We ran PBEsol+U on a neutral Vac(Mg) center (site 1 of 3) in Mg₆CrMnO₈ in P4/mmm (32-atom cell) and found that its density of states within about 0.4 eV of the Fermi energy is 0.059 states/eV per atom, its degree of spin polarisation around E_F is 100 %, its total spin moment m_s of the cell is 16 μB and its highest spin moment of any atom is 4.458 μB. We ran MS-PBEl on NbCoP in Pnma and found that its density of states within about 0.4 eV of the Fermi energy is 0.689 states/eV per atom. When a Hg(In) center (site 1 of 2) in Pd₃InAs in P1 (1 in 6) is calculated with SOGGA, the density of states within about 0.4 eV of the Fermi energy is 0.396 states/eV per atom. We ran r2SCAN on a neutral Te vacancy (next to 2 Mo and 1 W) in W2TiMoTe8 in Pmm2 (24-atom cell) and found that its density of states within about 0.4 eV of the Fermi energy is 0.467 states/eV per atom. When a neutral Vac(F) center (site 3 of 6) in AuSb₂F₁₂ in P1̄ (30-atom cell) is calculated with r2SCAN+D3(BJ) (remark: doubtful: a missing or small moment may come from starting with too little spin, or none), the density of states within about 0.4 eV of the Fermi energy is 0.192 states/eV per atom. When In substituting for Si in Ta2Si in I4/mcm (1 in 8) is calculated with LDA, the density of states within about 0.4 eV of the Fermi energy is 0.617 states/eV per atom. When an As(Se) center (site 9 of 9) in Ta₄MoSSe₉ in Cm (1 in 27) is calculated with optB88-vdW, the density of states within about 0.4 eV of the Fermi energy is 0.627 states/eV per atom. When a neutral Vac(Sr) center in Sr₂MoAlO₆ in Fm3̄m (40-atom cell) is calculated with HSE06, the density of states within about 0.4 eV of the Fermi energy is 0.187 states/eV per atom, the degree of spin polarisation around E_F is 93.25 %, the total spin moment m_s of the cell is 2 μB and the highest spin moment of any atom is 0.335 μB. When a La(Ti) center in C11b Ti₂Pd (10% La) is calculated with optB88-vdW, the density of states within about 0.4 eV of the Fermi energy is 0.953 states/eV per atom. When an In(Au) center (8-fold site) in MgAu₆ in P4/mmm (1 in 24) is calculated with SCAN+rVV10, the density of states within about 0.4 eV of the Fermi energy is 0.280 states/eV per atom. We ran HSE06 on a neutral Vac(Y) center in Mg₃Y₃CuZnGa in P3 (27-atom cell) and found that its density of states within about 0.4 eV of the Fermi energy is 0.606 states/eV per atom. When a Pt(Cu) center in Nb₄Cu₃ in Cmmm (1 in 12) is calculated with HISS, the density of states within about 0.4 eV of the Fermi energy is 0.649 states/eV per atom. We ran r2SCAN on a neutral Vac(C) center (site 3 of 3) in Zr₂Nb₂C₃ in R3m (28-atom cell) and found that its density of states within about 0.4 eV of the Fermi energy is 0.470 states/eV per atom. When a Li(Ag) center in Au₂Ag in I4/mmm (1 in 9) is calculated with PBEsol, the density of states within about 0.4 eV of the Fermi energy is 0.269 states/eV per atom. We ran PBEsol on Zn₄Ga in C2/m and found that its density of states within about 0.4 eV of the Fermi energy is 0.280 states/eV per atom. We ran PBEsol on TaMo₂C₂ in C2/m and found that its density of states within about 0.4 eV of the Fermi energy is 0.488 states/eV per atom, its Voigt–Reuss–Hill shear modulus is 132.4 GPa, its modulus of elasticity (Hill average) is 347.0 GPa, its Hill-averaged Poisson ratio is 0.311, its v_L (polycrystal) is 6.554 km s⁻¹ and its v_t (polycrystal) is 3.435 km s⁻¹. We ran HSE03 on a neutral Xeᵢ center in Mg₂TiGa in P4/mmm (32-atom cell) and found that its density of states within about 0.4 eV of the Fermi energy is 0.466 states/eV per atom. When Cu substituting for Co (site 7 of 7) in IrRh6Co7 in P3m1 (4.76% Cu) is calculated with LDA, the density of states within about 0.4 eV of the Fermi energy is 1.348 states/eV per atom, the degree of spin polarisation around E_F is -4.08 %, the total spin moment m_s of the cell is 36.33 μB and the highest spin moment of any atom is 1.655 μB. When a neutral Va(Al) center in MgV₄AlC₂ in P6̄m2 (32-atom cell) is calculated with PBEsol, the density of states within about 0.4 eV of the Fermi energy is 0.698 states/eV per atom. We ran HSE06 on a neutral Ga(Cu) center (next to 8 Cu and 4 Ga) in AuCu₅Ga₂ in I4/mmm (32-atom cell) and found that its density of states within about 0.4 eV of the Fermi energy is 0.237 states/eV per atom. We ran r2SCAN+SOC on a neutral Vac(Cl) center (3-fold site) in K₄W₂OCl₁₀ in I4/mmm (34-atom cell) and found that its density of states within about 0.4 eV of the Fermi energy is 0.535 states/eV per atom. When a neutral Nb vacancy (next to 4 Mo and 4 Nb) in Nb2WMo in F-43m (32-atom cell) is calculated with rMS-RPBEl, the density of states within about 0.4 eV of the Fermi energy is 0.740 states/eV per atom. We ran LDA on ZrPd₁₄In in P4/mmm and found that its density of states within about 0.4 eV of the Fermi energy is 1.095 states/eV per atom. We ran LDA on an As(Co) center in CaF2-type CoSi₂ (1 in 8) and found that its density of states within about 0.4 eV of the Fermi energy is 0.242 states/eV per atom.